First-principles data

formula & case & functional & remark & conduction band minimum below the vacuum level [eV] \\
\hline
ordered SnSe0.5Te0.5 & sheet, biaxial in-plane strain ε = +3% & DFT-r2SCAN & - & 3.54 \\
ordered ZrS1.5Se0.5 & sheet & DFT-PBE & doubtful & 5.43 \\
tin monoxide & sheet & PBE+D3(BJ) & - & 2.38 \\
ZrTi2SnS8 & sheet & PW91 & - & 5.87 \\
yttrium oxychloride & sheet & DFT-r2SCAN & - & 1.87 \\
WMoO6 & sheet, +0.75% biaxial strain in its plane & DFT-PBE & doubtful & 6.68 \\
lead(II) oxide & sheet, biaxial in-plane strain ε = +1.5% & DFT (LDA) & - & 2.36 \\
Sc2BiSbSe4Te2 & sheet, biaxial in-plane strain ε = +2% & DFT-PBEsol & doubtful & 3.65 \\